Computed values

Task: estimate the dielectric-dependent range-separated hybrid r2SCAN result for Mo-substitutional Re in freestanding ML 2H-MoS2 (remark: a charge is only barely stable; such values missed their lab check).
Answer: transition level below conduction band (0/-1) 0.06 eV

Q: What does r²SCAN give for cleavage through a sheet of interstitial F in the (100) plane of Cu (Fm-3m) (3.92 F per nm² or 1 per 4 primitive cells of the plane, neutral cell, cut between atomic planes 1.79 Å apart)?
A: The traction (at a rigid opening of 2.2 Å) is 2.58 GPa.

Q: What does harmonic transition-state theory on RPBE//rev-vdW-DF2 give for SiI3CH3* dissociation to SiI2CH3* and I* on Mo/Si-terminated t-MoSi2(110) (remark: the saddle has no imaginary mode on a rigid slab; the barrier may be too low, as DFT didn't follow the whole path; an earlier saddle may be higher)?
A: The log10 of the forward rate constant in s⁻¹ (200 °C) is 9.4, the log10 of the forward rate constant in s⁻¹ (300 °C) is 10.0, the log10 of the forward rate constant in s⁻¹ (400 °C) is 10.4, the log10 of the backward rate constant in s⁻¹ (300 °C, per site at unit coverages) is 2.7 and the log10 of the reaction probability per collision from the gas (300 °C) is 0.0.

Task: estimate the r²SCAN result for Sn on Ta's site in TaB2 (P6/mmm) (remark: not checked against measurements; the ideal crystal is unstable in this method).
Answer: solution energy (against bulk Sn and bulk Ta) 6.99 eV

Task: estimate the r2SCAN+rVV10 result for the reaction Ga-O-H* + ZrCl4 → Ga-O-ZrCl3* + HCl (next cycle's ligand exchange; following O-H* + GaMe3 → O-GaMe2* + CH4 and then O-GaMe2* + H2O → O-GaMe(OH)* + CH4 and then O-GaMe(OH)* + H2O → O-Ga(OH)2* + CH4; the grafted Ga is bonded to one O and one OH of the surface) on hydroxylated α-cristobalite SiO2(101) (single silanols, 4.9 OH/nm²) (cell area 1.63 nm²) (remark: the starting surface has a lower form).
Answer: highest occupied level of the slab (before the step, relative to vacuum) -7.76 eV, lowest unoccupied level of the slab (before the step, relative to vacuum) -1.70 eV and change in the cell's outward dipole (at the transition state, from the surface before the step) -0.73 e Å

Q: What does rev-vdW-DF2 give for the band of the symmetric Mo-O stretch of O bonded to In and Mo (one mode per cell) at the reacting site after the step MoO2Cl2 → MoO2Cl* + Cl* on bare bixbyite In2O3(111) (1.8 nm² cell) (remark: other bonds also changed, which the equation doesn't show; the product may have lower forms)?
A: The mean length of the stretching bonds is 1.748 Å.

Q: What does rev-vdW-DF2 give for an ordered monolayer of the aminosilane C16H37NSi (O-H* + R-SiMe2(NMe2) → O-SiMe2R* + HNMe2, R = dodecyl) on hydroxylated wurtzite ZnO(0001), with 5.6 bridging OH per nm² (remark: this kind of calculation missed its lab check; the polar slab has an unscreened field)?
A: The packing density with the lowest energy per molecule (out of 2.22 and 2.77) is 2.77 molecules/nm².

Q: What does r2SCAN on HSE06 geometries give for the Ga–Zn complex (GaAl–ZnAl) in AlN (charge +1, spin 1, about Cs symmetry, nucleus: N with 3 Al at 1.91 Å and 1 Zn at 2.15 Å, with the most spin)?
A: The quadrupole coupling eQVzz/h of ¹⁴N is 4.14 MHz and the net spin on the atom (in its Voronoi cell) is 0.472 electrons.

Task: estimate the CCSD(T)//ωB97X-D3(BJ) result for the gas-phase dissociative electron attachment e⁻ + IrH(chd) → IrH⁻ + chd (chd: 1,3-cyclohexadiene) (remark: not checked against measurements; some of this molecule's thresholds have a large triples correction).
Answer: thermochemical threshold energy at 0 K 1.74 eV

Task: estimate the r²SCAN result for amorphous TiO2 with one added Ag atom (total charge +1, EF halfway between the band edges, sample mean over cells with the metal at each cell's lowest-energy site) (remark: not checked against measurements; a learned potential made the glass).
Answer: solution energy (against bulk Ag) -0.17 eV and solution energy (against a free Ag atom) -3.04 eV

Task: estimate the harmonic transition-state theory on optB88-vdW//rev-vdW-DF2 result for the reaction IrCp(CO)2* → IrCp(CO)* + CO* on Ir(211) precovered with 7.7 CO per nm² (1.82 nm² cell) (remark: the same calculation in rev-vdW-DF2 missed its lab check on clean surfaces' barriers; an adsorbate's ring lies on the surface, and has nearly left its metal; an adsorbed state may be short-lived; may be too fast, as any rise to the separated fragments isn't counted).
Answer: log10 of the forward rate constant in s⁻¹ (200 °C) 12.1, log10 of the forward rate constant in s⁻¹ (300 °C) 12.2 and log10 of the forward rate constant in s⁻¹ (400 °C) 12.3

Q: What does RPBE//rev-vdW-DF2 give for the reaction H2O* → OH* + H* on Al-terminated D023-ZrAl3(110) (remark: not checked against measurements)?
A: The reaction energy (each species adsorbed separately) is -1.21 eV.

Q: What does RPBE//rev-vdW-DF2 give for Al(EtCp) adsorbed on Al-terminated Ni2Al3(10-11) (remark: the same calculation in rev-vdW-DF2 missed its lab check)?
A: The adsorption energy (negative if bound) is -1.26 eV and the formation energy (against Al(s), CH4(g) and H2(g)) is 7.45 eV.

Q: What does r2SCAN+rVV10 give for a vacuum-separated Hf0.5Zr0.5O2 (011) slab containing 8 cation layers and constructed from the monoclinic structure (space group P21/c) (Hf/Zr alternating plane by plane, after adsorption of 1 HCl per side per 38 Å² cell) (remark: not checked against measurements; sensitive to the arrangement of H)?
A: The change from the bulk in the spacing between cation layers 7 and 8 (counted from the face with the higher vacuum level) is -8.1 %.

Task: estimate the HSE06 result for a substitutional vanadium atom in Ge (at the measured lattice, charge -1, spin 1, about Td symmetry, nucleus: Ge with 4 Ge at 2.44 to 2.45 Å, 6.19 Å from the atom with the most spin, mean of 12 alike) (remark: the isotropic part lacks core polarization).
Answer: isotropic ⁷³Ge hyperfine coupling a 1.42 MHz and axial ⁷³Ge hyperfine coupling b (A∥ = a + 2b) 0.12 MHz

Task: estimate the r2SCAN+rVV10 result for the reaction O-H* + ZnMe2 → O-ZnMe* + CH4 (first ligand exchange) on amorphous InGaZnO4 with a surface OH density of 6.9 nm⁻² (cell area 1.16 nm²) (remark: one patch of a glass that a learned potential made).
Answer: zero-point correction to the activation barrier (from the adsorbed state) -0.11 eV, zero-point correction to the transition-state energy (relative to the separated reactants) -0.07 eV, zero-point correction to the adsorption energy before reaction 0.04 eV and zero-point correction to the reaction energy (from the separated reactants to the separated products) 0.00 eV

Q: What does r2SCAN-D4/SMD//B3LYP-D4 give for the cleavage of the Sn–O bond of the tin silicate cluster model SnF3-OSi(OH)3 by OH⁻ in water (3 extra explicit H2O, [etchant] = 1 M, hydrolysis pathway) (remark: this method missed its lab check; the metal has fewer neighbors than in many solids, so may react far more easily than its film; the metal may hold too few waters; ωB97M-V's barriers on metals are below measured ones; forms with a further bridge, which can be much lower, were left out)?
A: The Gibbs energy barrier at 25 °C (largest rise from the reactants or any minimum reached first) is 51.5 kJ/mol and the log10 of the Eyring rate per bond in s⁻¹ (25 °C, 1 mol/L of etchant) is 3.8.

Q: What does optB88-vdW//rev-vdW-DF2 give for AlCl2* → AlCl* + Cl* on η2-CuAl(001) (Al/Cu-terminated, axis convention b < c < a) (remark: the same calculation in rev-vdW-DF2 missed its lab check)?
A: The activation barrier from the adsorbed reactant is 0.31 eV.

Task: estimate the HSE06 on r2SCAN geometries result for (110) cleavage of CaO (No. 225) (cleaved between atomic layers 1.69 Å apart, each surface terminated by both Ca and O) (remark: not checked against measurements).
Answer: relaxed work of separation (both faces together, in the 1×1 cell) 3.25 J/m²

Task: estimate the rev-vdW-DF2 result for outward hopping of P atoms at the NiSi(111) surface with Ni/Si termination (b shortest, c longest axis, 1.3 P atoms/nm², from the most stable site 2.15–4.3 Å below the surface to the most stable one up to 2.15 Å below) (remark: not checked against measurements; metastable, as a structure with a displaced host atom lies over 1 eV lower; the saddle leads to a state with a displaced host atom; not the effective barrier, as the route passes a lower minimum that would trap the atom).
Answer: energy of the saddle point relative to the starting site (without zero-point energy) 0.00 eV

Task: estimate the HSE06 result for Cu on Y's site in cubic Y2O3 (Ia-3) (charge 0, spin 1, on the Y site with 6 O at a mean 2.28 Å, about S6 symmetry, nucleus: Cu with 6 O at 2.13 Å, part of the defect and with the most spin) (remark: transition-metal guests' couplings missed their lab check; much of the isotropic part may be the PAW potential's error; the orbital term is left out, and may be large).
Answer: principal ⁶³Cu hyperfine value (smallest in size) -287 MHz, principal ⁶³Cu hyperfine value (middle in size) -287 MHz, principal ⁶³Cu hyperfine value (largest in size) -357 MHz and core-polarization part of the isotropic ⁶³Cu hyperfine coupling -156 MHz

Task: estimate the HSE06+D3(BJ)//r2SCAN+rVV10 result for the Zn adatom on single-layer 1T-HfS2 (remark: the same calculation in r2SCAN+rVV10 missed its lab check on metal adatoms).
Answer: adsorption energy from the free atom (negative if bound) -0.377 eV

Task: estimate the r2SCAN on r2SCAN+rVV10 geometries result for one HF molecule in GeO2 with an amorphous structure (remark: not checked against measurements; a learned potential made the glass; in some cells a lower path may be missing, or the gas reacts beyond the saddle, or one of the path's saddles is unconfirmed, so the barrier may be too low).
Answer: barrier to permeation (highest point of the easiest path through the glass, relative to the free gas, median over 5 cells) -0.04 eV and barrier to diffusion (highest point of the easiest path through the glass, relative to the lowest site, median over 5 cells) 0.60 eV

Q: What does r2SCAN+rVV10 give for single Na atom on free-standing ML 1H-MoS2 with a pair of nearest-neighbour vacant S columns (relaxed adsorption geometry)?
A: The shortest Na-S distance is 3.08 Å.